H_i in a-In-Ga-Zn-O (In:Ga:Zn = 1:3:6), 154-atom sample no. 2 | r2SCAN + transition-state theory (remark: a learned potential made the glass; not checked against measurements) | proton-to-deuteron diffusion coefficient ratio at 100 °C: 1.3 | proton-to-deuteron diffusion coefficient ratio at 200 °C: 1.3 | proton-to-deuteron diffusion coefficient ratio at 300 °C: 1.3 | proton-to-deuteron diffusion coefficient ratio at 400 °C: 1.3
amorphous In-Ga-Zn oxide (In:Ga:Zn = 1:3:2), Zn atom (neighbours O at 2.01, 2.02, 2.09 and 2.10 Å; H at 1.94 Å; nearest metal Ga at 2.89 Å; 1.94 Å from the defect) at interstitial H (charge 0; as H on metal; nearest metals Zn at 1.9 Å, In at 2.2 Å, Ga at 2.2 Å, Ga at 3.1 Å and Ga at 3.3 Å) | r2SCAN (remark: a learned potential made the glass; the structure isn't a minimum in HSE06; this form is never the stable one in HSE06) | s-like net spin within the atom's PAW radius: -0.004 electrons | p-electron spin moment of the atom within its PAW sphere: 0.001 electrons | d spin density integrated over the atom's PAW sphere: 0.025 electrons